We ran r2SCAN meta-GGA on TaNi15Cu4 (#123) and found that its magnetic polarization J is 0.34 T and its spin polarization P at the Fermi energy is -56 %.

When Y2FeGa (P4/mmm) is calculated with r2SCAN meta-GGA, the per-atom electron population of the occupied Ga(4p) states is 2.3 and the E_F-referenced center of mass of the occupied Ga 4p partial DOS is -1.78 eV.